(010)-oriented ordered Cs0.2Rb0.8F surface (C2/m), 8.0 Å film by optPBE-vdW (remark: doubtful: it includes the strain energy of another functional's geometry) -> surface energy σ 0.43 J m-2
VNbO4 (Cmm2) by GGA-PBEsol -> net magnetic moment μ 0.30 μB/atom
BaRu2O6 (P-31m) by GGA-PBEsol -> VRH shear modulus G 33.47 GPa, Hill-averaged Young's modulus 90.03 GPa, elastic tensor component C11 207.1 GPa, elastic tensor component C12 135.1 GPa, elastic tensor component C13 56.74 GPa, elastic tensor component C33 89.56 GPa
Ba6Au3SbAs2 (Immm) by PET-OMat-S (machine-learned potential) -> shear sound speed (polycrystalline) 1.561 km s⁻¹, θD^el 160.1 K
(11-20)-oriented RbSbTe2 surface (R3m), 4.4 Å film by GGA-PBEsol -> electron affinity χ 2.50 eV
Tl3AsSe2S (Cm) by HSE06@PBE -> calculated electronic band gap 1.17 eV
(10-10)-oriented Co3PtNi3 surface (P63/m), 11.5 Å film by r²SCAN -> net magnetic moment μ 1.25 μB/atom
Pd5AuIn4 (P4/mmm), Cu on the Au site (CuAu), 1 in 4 by r2SCAN+SOC -> density of states within about 0.4 eV of the Fermi energy 0.321 states/eV per atom